Compound, Symmetry, System, Functional, Net moment [μB/atom]
Sr₂ZrRuO₆, C2/m, +1.5% uniaxial strain along [100], DFT-PBEsol, 0.20
Co₂Ag₃Ru, P2/m, -, DFT (LDA), 0.60
Fe₃PtNi₄, P4/mmm, +0.5% uniaxial strain along [001], DFT-PBEsol, 1.41
TbYNi₄, F4̄3m, +2% biaxial strain in the (001) plane, DFT-PBEsol, 1.00